Calculated properties

formula & symmetry & functional & result \\
\hline
tetragonal HfTiZn & P4/mmm, no. 123 & DFT (r2SCAN) & ΔH_f -0.17 eV/atom \\
cubic Ta₄Fe₂N & Fd3̄m, no. 227 & DFT (r2SCAN) & Fe-site μ_spin magnitude (incl. SOC) 2.36 μB; total spin moment (SOC included) 4.49 μB per formula unit \\
Mn2CrGe & F-43m & DFT (r2SCAN) & wavelength of the dip in reflectivity 460 nm; reflectance at the dip 38 % \\
monoclinic Ba₂LaNpS₆ & P2₁/c, no. 14 & r²SCAN+rVV10 & m_e* (DOS) 15 m0; N_C (300 K) 1.5e+21 per cm³; E(next same-spin CB) − E(lowest CB) 0.00 eV; hole mass 2.7 m0; effective hole mass for density of states calculations 3.1 m0; valence-band effective DOS at 300 K 1.4e+20 per cm³ \\